{"formula": "Cu2LiTlBr4", "sg": "I222", "xc": "vdW-DF-C09", "formation energy [eV per atom]": -0.92}
{"formula": "SiZr2TiO8", "sg": "Cmm2", "xc": "HSE06", "formation energy [eV per atom]": -3.16}
{"formula": "Cd4SSeTe2", "sg": "R3m", "xc": "PET-OMat-S (machine-learned potential)", "formation energy [eV per atom]": -0.52}
{"formula": "AlY3", "sg": "Pm-3m", "xc": "HSE06", "remark": "doubtful: it includes the strain energy of another functional's geometry", "formation energy [eV per atom]": -0.19}
{"formula": "Sc6Ca2O", "sg": "Fm-3m", "xc": "MS0", "formation energy [eV per atom]": -0.40}
{"formula": "PtAl3La4Ge4", "sg": "C2", "xc": "r2SCAN", "formation energy [eV per atom]": -0.90}
{"formula": "InCu3", "sg": "P63/mmc", "xc": "LAK", "remark": "doubtful: it includes the strain energy of another functional's geometry", "formation energy [eV per atom]": 0.03}
{"formula": "Hg3Cd2S2Te3", "sg": "R3m", "xc": "r2SCAN", "formation energy [eV per atom]": -0.37}